DFT results

Task: estimate the r2SCAN meta-GGA result for Y2Cu4As5 (I4/mmm, #139) (uniaxial strain ε = +1.6% along [110]).
Answer: computed band gap 0.00 eV

Task: estimate the DFT-LDA result for Zr3Ni (Pm-3n, #223).
Answer: computed band gap 0.00 eV

Q: What does HSE06+D3(BJ) give for C10H20N6NiO8S2 (P-1, #2) (pressurized to 1 GPa) (remark: doubtful: the cell isn't fully relaxed)?
A: The computed band gap is 3.67 eV.

Q: What does DD-RSH-CAM give for Cs2UO2Cl4 (C2/m, #12)?
A: The computed band gap is 7.07 eV.